DFT results

With r2SCAN+rVV10, we obtain for a V_O–N complex near the a-HfO2/1L-WS2 interface (1.1 Å into the amorphous HfO2 from interface 1) (remark: one site in one model; the defect moves or rebonds away from this site; a lower structure may be missing; not checked against measurements) a passivation reaction energy (negative = exothermic) with N2 molecules as the reservoir, EF at mid-gap of monolayer WS2 of 2.09 eV and a passivation reaction energy (negative if exothermic) from NH3, releasing 3/2 H2 (Fermi level at mid-gap of monolayer WS2) of 3.08 eV.